Task: estimate the PBEsol result for a Mn_{Sc} center in IrSc2Mg in Fm-3m (1 in 16).
Answer: density of electronic states g(E) within roughly 0.4 eV on either side of the Fermi level 0.691 states/eV per atom, spin polarisation near the Fermi level 2.75 %, total magnetic moment per cell 3.928 μ_B and maximum site-projected spin moment 3.760 μ_B

Task: estimate the HSE06 result for Zn3Pd2PtZr3 in P31m.
Answer: density of electronic states g(E) within roughly 0.4 eV on either side of the Fermi level 0.535 states/eV per atom

Task: estimate the PBEsol result for a neutral Se vacancy (site 3 of 3) in La8P3Se5 in R-3m (32-atom cell).
Answer: density of electronic states g(E) within roughly 0.4 eV on either side of the Fermi level 0.519 states/eV per atom

Q: What does PBEsol give for a Ga_{Sn} center in ordered Sn0.2Ge0.8 in Imma (1 in 6)?
A: The density of electronic states g(E) within roughly 0.4 eV on either side of the Fermi level is 0.128 states/eV per atom.